First-principles data

We ran optB88-vdW on In<sub>2</sub>VAsO<sub>8</sub> [Amm2, orthorhombic] and found that its calculated band gap is 2.15 eV.

We ran GGA-PBEsol on CsKCa<sub>2</sub>As<sub>2</sub> [P4mm, tetragonal] (in the CsKCa<sub>2</sub>P<sub>2</sub> lattice) and found that its calculated band gap is 1.37 eV.

We ran HSE on NaGe<sub>2</sub>H<sub>3</sub>O<sub>5</sub> [P1, triclinic] and found that its calculated minimum vertical band gap is 3.367 eV, its Voigt–Reuss–Hill shear modulus is 13.36 GPa, its polycrystalline Young's modulus (Hill) is 35.53 GPa, its ν (Hill average) is 0.329, its speed of sound (longitudinal, polycrystalline) is 4.386 km s⁻¹ and its polycrystalline shear wave velocity is 2.214 km s⁻¹.

When Sr<sub>2</sub>CaPt<sub>3</sub>Si<sub>6</sub> [C2/m, monoclinic] is calculated with DFT-LDA, the formation energy is -0.80 eV atom⁻¹.

We ran HSE on In<sub>3</sub>Al<sub>2</sub>P<sub>3</sub>As<sub>2</sub> [R3m, rhombohedral] (P = 6 GPa) and found that its volume is 22.9 Å3/atom.

When CsKCd<sub>2</sub>SPo<sub>2</sub> [Cm, monoclinic] ((001)-plane biaxial strain: +1.2%) is calculated with r²SCAN (remark: without LO-TO splitting), the highest-frequency Γ mode without LO–TO splitting is 304 cm⁻¹.

When Rb₂InBiI₆ [R3] (under 1 GPa) is calculated with DSH, the calculated minimum vertical band gap is 1.091 eV.

When LuSb₂O₄Cl [P4/mmm, #123] ((100) biaxial strain, ε = +1.6%) is calculated with MACE-MPA-0 (machine-learned potential), the volume is 15.5 Å3/atom.

Experimentally, ZnSe (cubic, F-43m) has a thermal conductivity of 18 W/(m K) (single crystal). When zinc(II) selenide [P4<sub>2</sub>/mnm, tetragonal] is calculated with PET-OMat-S (machine-learned potential), the isotropic average of the lattice thermal conductivity tensor at 300 K is 6.893 W/m-K, the 300 K lattice thermal conductivity (LTC) transverse to the c axis is 5.956 W/m-K, the c-axis κ<sub>lat</sub> at 300 K is 8.768 W/m-K and the κ<sub>l</sub>,avg (300 K, no isotope scattering) is 7.110 W/m-K.

We ran HSE on lanthanum yttrium oxide [P3m1, trigonal] (-2.25% equibiaxial strain in (0001), other strain components zero) and found that its calculated minimum vertical band gap is 5.991 eV.

We ran GGA-PBEsol on Tl<sub>3</sub>VSe<sub>4</sub> [I-43m, cubic] ((111)-plane biaxial strain: +4.5%) and found that its static dielectric constant κ is 24.9.

We ran GGA-PBEsol on NaBa<sub>4</sub>CuC<sub>2</sub>O<sub>10</sub> [I-42m, tetragonal] (P = 3 GPa) and found that its wavenumber of the lowest-lying optical phonon at the Brillouin zone centre (negative if imaginary) is 31.23 cm⁻¹, its direction-averaged optical dielectric constant is 3.873, its directionally averaged long-wavelength refractive index is 1.968 and its double refraction (n<sub>e</sub> − n<sub>o</sub>) is -0.069.